| compound | method | remark | minimum energy thermochemically required for the reaction at 0 K [eV] |
|---|---|---|---|
| gas-phase ion-pair formation e⁻ + ZrCl3(OMe) → ZrCl3⁻ + OCH3⁺ (rearranged) + e⁻ | PBE0-D3(BJ)//ωB97X-D3(BJ) | not checked against measurements; a ground state's spin is unsure | 10.90 |